Calculated properties

Compound	Space group	Functional	Wave-like tunneling fraction of the lattice thermal conductivity at 600 K from the Boltzmann transport equation with r2SCAN+U [%]	Average phonon linewidth-to-frequency ratio at 600 K from the Boltzmann transport equation with r2SCAN+U [%]
CmVO4	No. 141	Boltzmann equation in r2SCAN+U	9.76	4.49
Ra2U2O7	No. 63	Boltzmann equation in r2SCAN+U	25.00	5.90